Calculated properties

interstitial C at an asymmetric Σ75 (3 -4 0)/(2 -11 10) GB in fcc Ir, 52.2°, site 113 of 160, sorted from most to least stable with an ML potential, 0.9 solute atoms nm⁻² by r2SCAN meta-GGA (remark: not checked against measurements) -> segregation energy from its most stable site in bulk Ir (negative if bound) -0.48 eV